First-principles data

DFT (r2SCAN) gives IrCaBa₃O₆ (R3̄c, rhombohedral) a K/μ of 2.14, a longitudinal speed of sound of 4.95 km s⁻¹, a transverse acoustic velocity of 2.66 km s⁻¹, an average sound velocity of 2.97 km s⁻¹, a ΘD of 349 K and a minimal lattice thermal conductivity (k_min) of 0.89 W/(m·K).
DFT (r2SCAN) gives AlAu₃Y₄ (Pmm2, orthorhombic) (remark: metallic, and in good metals electrons carry most of the heat) a K/μ of 3.74, a longitudinal speed of sound of 3.63 km s⁻¹, a transverse acoustic velocity of 1.61 km s⁻¹, an average sound velocity of 1.82 km s⁻¹, a ΘD of 187 K and a minimal lattice thermal conductivity (k_min) of 0.46 W/(m·K).
DFT (r2SCAN) gives Ru₂CaBaSi₂ (P4mm, tetragonal) (remark: metallic, and in good metals electrons carry most of the heat) a K/μ of 1.25, a longitudinal speed of sound of 3.85 km s⁻¹, a transverse acoustic velocity of 2.40 km s⁻¹, an average sound velocity of 2.64 km s⁻¹, a ΘD of 275 K and a minimal lattice thermal conductivity (k_min) of 0.59 W/(m·K).
r²SCAN+rVV10 gives AgCaSb (P6₃mc, hexagonal) a K/μ of 1.73, a longitudinal speed of sound of 4.12 km s⁻¹, a transverse acoustic velocity of 2.35 km s⁻¹, an average sound velocity of 2.61 km s⁻¹, a ΘD of 268 K and a minimal lattice thermal conductivity (k_min) of 0.58 W/(m·K).
DFT (r2SCAN) gives TiFe4Sn (F-43m) (remark: metallic, and in good metals electrons carry most of the heat) a K/μ of 1.73, a longitudinal speed of sound of 5.69 km s⁻¹, a transverse acoustic velocity of 3.25 km s⁻¹, an average sound velocity of 3.61 km s⁻¹, a ΘD of 448 K and a minimal lattice thermal conductivity (k_min) of 1.2 W/(m·K).
DFT (r2SCAN) gives HfScCa₂As₄ (P2/m, monoclinic) (remark: metallic, and in good metals electrons carry most of the heat) a K/μ of 1.79, a longitudinal speed of sound of 4.83 km s⁻¹, a transverse acoustic velocity of 2.73 km s⁻¹, an average sound velocity of 3.04 km s⁻¹, a ΘD of 318 K and a minimal lattice thermal conductivity (k_min) of 0.71 W/(m·K).
DFT (r2SCAN) gives Mg2TiIn4 (I4/mmm) (remark: metallic, and in good metals electrons carry most of the heat) a K/μ of 1.72, a longitudinal speed of sound of 4.34 km s⁻¹, a transverse acoustic velocity of 2.48 km s⁻¹, an average sound velocity of 2.76 km s⁻¹, a ΘD of 290 K and a minimal lattice thermal conductivity (k_min) of 0.65 W/(m·K).
r²SCAN+rVV10 predicts that Nb₂RbPSe₁₀ (Pc, monoclinic) has a K/μ of 1.79, a longitudinal speed of sound of 2.81 km s⁻¹, a transverse acoustic velocity of 1.59 km s⁻¹, an average sound velocity of 1.77 km s⁻¹, a ΘD of 176 K and a minimal lattice thermal conductivity (k_min) of 0.37 W/(m·K).
DFT (r2SCAN) predicts that PtRhNi₄ (P4/mmm, tetragonal) (remark: metallic, and in good metals electrons carry most of the heat) has a K/μ of 2.23, a longitudinal speed of sound of 5.45 km s⁻¹, a transverse acoustic velocity of 2.89 km s⁻¹, an average sound velocity of 3.23 km s⁻¹, a ΘD of 418 K and a minimal lattice thermal conductivity (k_min) of 1.2 W/(m·K).
r²SCAN+rVV10 gives SnIn₄CaS₈ (R3m, rhombohedral) (remark: metallic, and in good metals electrons carry most of the heat) a K/μ of 6.48, a longitudinal speed of sound of 4.27 km s⁻¹, a transverse acoustic velocity of 1.53 km s⁻¹, an average sound velocity of 1.73 km s⁻¹, a ΘD of 177 K and a minimal lattice thermal conductivity (k_min) of 0.48 W/(m·K).
r²SCAN+rVV10 predicts that InGa2Bi2 (P4/mbm) (remark: metallic, and in good metals electrons carry most of the heat) has a K/μ of 3.48, a longitudinal speed of sound of 2.71 km s⁻¹, a transverse acoustic velocity of 1.23 km s⁻¹, an average sound velocity of 1.39 km s⁻¹, a ΘD of 141 K and a minimal lattice thermal conductivity (k_min) of 0.33 W/(m·K).
DFT (r2SCAN) predicts that Ir₂Ca₁₃ (P1̄, triclinic) (remark: metallic, and in good metals electrons carry most of the heat) has a K/μ of 1.61, a longitudinal speed of sound of 3.60 km s⁻¹, a transverse acoustic velocity of 2.10 km s⁻¹, an average sound velocity of 2.33 km s⁻¹, a ΘD of 206 K and a minimal lattice thermal conductivity (k_min) of 0.38 W/(m·K).
DFT (r2SCAN) gives AgSrF₄ (I4₁/a, tetragonal) a K/μ of 2.63, a longitudinal speed of sound of 4.01 km s⁻¹, a transverse acoustic velocity of 2.01 km s⁻¹, an average sound velocity of 2.26 km s⁻¹, a ΘD of 273 K and a minimal lattice thermal conductivity (k_min) of 0.74 W/(m·K).
r²SCAN+rVV10 gives Y4Te3S (R-3m) (remark: metallic, and in good metals electrons carry most of the heat) a K/μ of 2.13, a longitudinal speed of sound of 4.47 km s⁻¹, a transverse acoustic velocity of 2.40 km s⁻¹, an average sound velocity of 2.68 km s⁻¹, a ΘD of 266 K and a minimal lattice thermal conductivity (k_min) of 0.57 W/(m·K).
DFT (r2SCAN) gives ZnPtC₆N₆ (Fm3̄m, cubic) a K/μ of 4.56, a longitudinal speed of sound of 5.66 km s⁻¹, a transverse acoustic velocity of 2.33 km s⁻¹, an average sound velocity of 2.64 km s⁻¹, a ΘD of 284 K and a minimal lattice thermal conductivity (k_min) of 0.75 W/(m·K).
r²SCAN+U gives Ba2MnCrO6 (C2/m) a K/μ of 3.13, a longitudinal speed of sound of 4.70 km s⁻¹, a transverse acoustic velocity of 2.22 km s⁻¹, an average sound velocity of 2.50 km s⁻¹, a ΘD of 311 K and a minimal lattice thermal conductivity (k_min) of 0.89 W/(m·K).
DFT (r2SCAN) predicts that Mn2RhPd9 (P4/mmm) (remark: metallic, and in good metals electrons carry most of the heat) has a K/μ of 2.61, a longitudinal speed of sound of 4.91 km s⁻¹, a transverse acoustic velocity of 2.47 km s⁻¹, an average sound velocity of 2.77 km s⁻¹, a ΘD of 336 K and a minimal lattice thermal conductivity (k_min) of 0.91 W/(m·K).
DFT (r2SCAN) predicts that In₃AgLa₄ (P4/mmm, tetragonal) (remark: metallic, and in good metals electrons carry most of the heat) has a K/μ of 2.31, a longitudinal speed of sound of 3.38 km s⁻¹, a transverse acoustic velocity of 1.77 km s⁻¹, an average sound velocity of 1.98 km s⁻¹, a ΘD of 190 K and a minimal lattice thermal conductivity (k_min) of 0.40 W/(m·K).
r²SCAN+rVV10 predicts that Y₂Te₃ (diyttrium tritelluride) (R3̄, rhombohedral) has a K/μ of 1.62, a longitudinal speed of sound of 3.50 km s⁻¹, a transverse acoustic velocity of 2.04 km s⁻¹, an average sound velocity of 2.26 km s⁻¹, a ΘD of 205 K and a minimal lattice thermal conductivity (k_min) of 0.39 W/(m·K).
DFT (r2SCAN) gives Sr2ZnGe2OS6 (P-421m) a K/μ of 1.94, a longitudinal speed of sound of 4.84 km s⁻¹, a transverse acoustic velocity of 2.67 km s⁻¹, an average sound velocity of 2.98 km s⁻¹, a ΘD of 312 K and a minimal lattice thermal conductivity (k_min) of 0.70 W/(m·K).
DFT (r2SCAN) gives Al₅IrNiLa (Imm2, orthorhombic) (remark: metallic, and in good metals electrons carry most of the heat) a K/μ of 1.70, a longitudinal speed of sound of 5.46 km s⁻¹, a transverse acoustic velocity of 3.13 km s⁻¹, an average sound velocity of 3.48 km s⁻¹, a ΘD of 397 K and a minimal lattice thermal conductivity (k_min) of 0.96 W/(m·K).
r²SCAN+rVV10 predicts that Sr₂SbAs₂ (P4/mbm, tetragonal) (remark: metallic, and in good metals electrons carry most of the heat) has a K/μ of 4.23, a longitudinal speed of sound of 3.50 km s⁻¹, a transverse acoustic velocity of 1.48 km s⁻¹, an average sound velocity of 1.68 km s⁻¹, a ΘD of 165 K and a minimal lattice thermal conductivity (k_min) of 0.39 W/(m·K).
DFT (r2SCAN) gives Al₄Ni₁₅Mn (P4/mmm, tetragonal) (remark: metallic, and in good metals electrons carry most of the heat) a K/μ of 1.97, a longitudinal speed of sound of 6.50 km s⁻¹, a transverse acoustic velocity of 3.57 km s⁻¹, an average sound velocity of 3.98 km s⁻¹, a ΘD of 533 K and a minimal lattice thermal conductivity (k_min) of 1.5 W/(m·K).
DFT (r2SCAN) predicts that LaMnSbO (P4/nmm) has a K/μ of 1.77, a longitudinal speed of sound of 4.23 km s⁻¹, a transverse acoustic velocity of 2.40 km s⁻¹, an average sound velocity of 2.67 km s⁻¹, a ΘD of 285 K and a minimal lattice thermal conductivity (k_min) of 0.65 W/(m·K).
DFT (r2SCAN) predicts that double perovskite PtZnLa₂O₆ has a K/μ of 3.03, a longitudinal speed of sound of 5.34 km s⁻¹, a transverse acoustic velocity of 2.56 km s⁻¹, an average sound velocity of 2.88 km s⁻¹, a ΘD of 368 K and a minimal lattice thermal conductivity (k_min) of 1.1 W/(m·K).
DFT (r2SCAN) gives Ni₂Sc₅Si (I4/mcm, tetragonal) (remark: metallic, and in good metals electrons carry most of the heat) a K/μ of 3.00, a longitudinal speed of sound of 5.55 km s⁻¹, a transverse acoustic velocity of 2.67 km s⁻¹, an average sound velocity of 3.00 km s⁻¹, a ΘD of 337 K and a minimal lattice thermal conductivity (k_min) of 0.86 W/(m·K).
r²SCAN+rVV10 predicts that defect chalcopyrite CdGa2Te4 (I-4) has a K/μ of 1.81, a longitudinal speed of sound of 3.19 km s⁻¹, a transverse acoustic velocity of 1.80 km s⁻¹, an average sound velocity of 2.00 km s⁻¹, a ΘD of 188 K and a minimal lattice thermal conductivity (k_min) of 0.38 W/(m·K).
DFT (r2SCAN) predicts that CrCoP2 (P21/m) (remark: metallic, and in good metals electrons carry most of the heat) has a K/μ of 1.43, a longitudinal speed of sound of 6.61 km s⁻¹, a transverse acoustic velocity of 3.98 km s⁻¹, an average sound velocity of 4.40 km s⁻¹, a ΘD of 558 K and a minimal lattice thermal conductivity (k_min) of 1.5 W/(m·K).
DFT (r2SCAN) predicts that LaMoN2 (P4/mmm) (remark: metallic, and in good metals electrons carry most of the heat) has a K/μ of 1.61, a longitudinal speed of sound of 6.79 km s⁻¹, a transverse acoustic velocity of 3.96 km s⁻¹, an average sound velocity of 4.40 km s⁻¹, a ΘD of 538 K and a minimal lattice thermal conductivity (k_min) of 1.4 W/(m·K).
DFT (r2SCAN) predicts that Ru₂BiO₆ (P3̄1m, trigonal) has a K/μ of 2.30, a longitudinal speed of sound of 5.61 km s⁻¹, a transverse acoustic velocity of 2.94 km s⁻¹, an average sound velocity of 3.29 km s⁻¹, a ΘD of 419 K and a minimal lattice thermal conductivity (k_min) of 1.2 W/(m·K).
DFT (r2SCAN) gives RbHSeO₄ (rubidium hydrogen selenate) (P1, triclinic) a K/μ of 1.93, a longitudinal speed of sound of 3.15 km s⁻¹, a transverse acoustic velocity of 1.74 km s⁻¹, an average sound velocity of 1.94 km s⁻¹, a ΘD of 229 K and a minimal lattice thermal conductivity (k_min) of 0.58 W/(m·K).
DFT (r2SCAN) predicts that Al₃PtIrNiZr₃ (P6̄, hexagonal) (remark: metallic, and in good metals electrons carry most of the heat) has a K/μ of 2.41, a longitudinal speed of sound of 5.40 km s⁻¹, a transverse acoustic velocity of 2.79 km s⁻¹, an average sound velocity of 3.12 km s⁻¹, a ΘD of 362 K and a minimal lattice thermal conductivity (k_min) of 0.92 W/(m·K).